vdW-DF-C09 gives rhombohedral Ir(11-20) surface (R-3m) (10.8-Å-thick slab) an electronic density of states near the Fermi level (within about 0.2 eV) of 1.201 states/eV per atom. r2SCAN predicts that a mercury-for-zinc substitution (4-fold site) in triclinic CrZnSF5 (P1) (1/4 substitution) has a cell spin magnetic moment of 12 μB and a highest spin magnetic moment among all atomic sites of 2.542 μB.